Computed values

We ran DFT-r2SCAN on an Y atom occupying a Hf lattice site complexed with a S atom occupying an O lattice site in monoclinic HfO2 (P21/c) (charge -1, on the O site with 3 Hf at 2.04 to 2.14 Å, atom: Y with 6 O at 2.16 to 2.36 Å and 1 S at 2.67 Å, part of the defect) and found that its ground-state Bader charge of Y is 2.19 e.
When a Zn atom occupying a Ga lattice site complexed with a N atom occupying an As lattice site in GaAs (charge -1, atom: N with 3 Ga at 2.02 Å and 1 Zn at 2.12 Å, part of the defect) is calculated with HSE06 ΔSCF on r2SCAN geometries (remark: such values missed their lab check; one k-point can split like atoms by about 0.3 eV), the ΔEB(N 1s) relative to N_As (q = 0) is -0.54 eV.
We ran LAK on r2SCAN geometries on an O atom (bonded to 3 In and 1 Zn; 2.23 Å from the defect) at interstitial H (charge -1; as a hydroxyl; nearest metals Zn at 2.5 Å, Zn at 2.5 Å, In at 2.7 Å, In at 2.9 Å and Zn at 3.0 Å) in amorphous In-Zn-O with In:Zn = 1:2 (remark: such values missed their lab check; a learned potential made the glass; it may ionize in a larger cell; metals trap two of the electrons, and in HSE06 such forms are almost never as stable as charge +1; includes a lasting rearrangement of the glass) and found that its ¹⁷O NMR quadrupolar coupling parameter C_Q is 1.77 MHz.
We ran HSE06 ΔSCF on a Zn atom (bonded to 3 O at 1.90 to 2.11 Å and 1 N at 1.96 Å; bonded to the added N; 1.3 Å into the amorphous InGaZnO4 from the interface) at an O vacancy with added N (charge +1; 2.2 Å into the amorphous InGaZnO4 from the interface) in a stack of simulation model 2 of a non-crystalline SiO2 layer over non-crystalline InGaZnO4 (remark: atoms' shifts narrowly missed their lab check; one small model of the interface; includes a wider rearrangement of the stack; atoms move off their sites) and found that its Zn 2p core-level shift with respect to the mean binding energy in the interior of a-InGaZnO4 without the defect is 0.55 eV.
When an O vacancy near the interface of Al-doped HfO2/SiO2 on Si(001) (0.8 Å into the amorphous SiO2 from interface 2, the first interface of SiO2 with HfO2, total charge 0, reaction: Si-Si + HF → Si-F + H-Si) is calculated with DFT-HSE06 (remark: one path at one site in one model; may include a change elsewhere in the stack; not checked against measurements), the initial-state energy on the reaction path, measured from the bare neutral site and isolated HF is 0.02 eV, the transition-state energy relative to the isolated neutral site and gas-phase HF is 0.85 eV and the formation energy of the final state from the neutral site and gas-phase HF is -1.40 eV.
We ran r2SCAN+rVV10 on an N atom (in C4H13N2Si; bonded to 2 C and Si) of the adsorbed product of the step N-SiH2(NEt2)* + NH2 → N-SiH(NH2)(NEt2)* + H (earlier: SiH2(NEt2)2 binds at N-H and loses NEt2 as HNEt2) on (0001)-oriented β-Si3N4 with surface concentrations of 6.0 × 10¹⁴ NH2/cm² and 6.0 × 10¹⁴ NH/cm² (at a coverage of 0.67/nm²) (remark: the product may have lower forms) and found that its nitrogen–carbon bond length is 1.46 Å, its nitrogen–silicon bond length is 1.72 Å and its height z (z = 0 at the top heavy atom of the adsorbate-free surface) is 2.5 Å.
When an O atom (bonded to 1 Ga and 2 Zn; 2.84 Å from the defect) at an O vacancy holding one H (charge +1; as H on metal; the missing O was bonded to 1 Ga and 3 Zn; nearest metals Zn at 2.0 Å, Zn at 2.0 Å, Ga at 2.1 Å, Zn at 2.1 Å and Ga at 3.2 Å) in amorphous Ga-Zn-O with Ga:Zn = 1:1 is calculated with DFT-r2SCAN (remark: such values missed their lab check; a learned potential made the glass), the ¹⁷O NMR quadrupolar coupling parameter C_Q is 4.29 MHz and the ηQ is 0.72.
When the wet chemical oxidation of the Ge-Si bond in SiGe (cluster model GeH(SiH3)F-SiH3) by HO2⁻ in water (stepwise oxidation mechanism, 3 additional explicit waters, etchant concentration 1 mol/L) is calculated with PBE0-D3(BJ)/SMD//B3LYP-D4 (remark: this method missed its lab check; no saddle was found, so a constrained structure stands in for it), the Gibbs energy of the first transition state relative to the separated reactants (25 °C) is 26.3 kJ/mol.
When the reaction O-H* + SnI4 → O-SnI3* + HI (first ligand exchange) on SiO2(101) (α-cristobalite, 4.9 single silanols/nm²) (simulation box cross-sectional area: 1.63 nm2) is calculated with r2SCAN+rVV10 (remark: not checked against measurements), the adsorption energy prior to reaction (negative values indicate binding) is -0.70 eV, the E(separated products) − E(separated reactants) is 0.45 eV, the ΔE_rxn from separated reactants to products still adsorbed on the surface is 0.07 eV and the ΔE_des (gaseous product) is 0.38 eV.
When V_O–H complex near the a-HfO2/a-SiO2 interface (a-HfO2 side of interface 1, d = 2.0 Å) is calculated with DFT-HSE06 (remark: one site in one model; a nearby site is lower; a lower state of another sort isn't counted; not checked against measurements), the Eb(H) at constant q = +1 (vs. free H atom, Eb > 0 means bound) is 3.79 eV.
We ran r2SCAN on HSE06 geometries on an O self-interstitial complexed with a Ta atom occupying a Zr lattice site in monoclinic ZrO2 (charge 0, spin 1/2, about C1 symmetry, nucleus: Zr with 7 O at 2.06 to 2.30 Å, 3.12 Å from the atom with the most spin) (remark: this charge is never the stable one; the isotropic part is numerically unsure by about 3 MHz; the isotropic part lacks core polarization; in a test radical the isotropic part was over 25% off the all-electron value) and found that its isotropic component of the ⁹¹Zr hyperfine tensor is 5.96 MHz.
When a Cd atom occupying an Al lattice site in ScAl7N8 (Cm) (ordered alloy, lattice site 2a, coordination shell N ×4 at avg. 1.91 Å, best-case growth for forming this defect, Δμ(Cd) = 0 eV, Δμ(Al) = -2.23 eV w.r.t. the pure elements) is calculated with r2SCAN with HSE06 band edges (remark: the host itself is unstable; the chemical potentials are unsure; not converged with the cell's size; an unsure finite-size correction; not checked against measurements), the formation energy at the VBM for charge state -3 is 16.32 eV.